r2SCAN+rVV10 predicts that NbFeNiAs (No. 63) has an enthalpy of formation of -0.45 eV atom⁻¹. r2SCAN+U gives Ca2Cu3Mn3Tc8O24 (No. 115) an enthalpy of formation of -1.83 eV atom⁻¹. r2SCAN gives Pd13Cu19 (Fm-3m) an enthalpy of formation of -0.11 eV atom⁻¹. r2SCAN predicts that CdGeMoO6 (No. 143) has an enthalpy of formation of -1.78 eV atom⁻¹.